{"formula": "otherwise clean Si(001)-2×1, strained by −1.5% in its plane", "case": "reaction H* + H* → H2(g) (recombinative desorption) at neighbouring atoms of two dimers in one row (Si-H and Si-H), 2.29 nm² cell", "xc": "r2SCAN+rVV10", "zero-point energy difference between transition state and initial state [eV]": -0.11}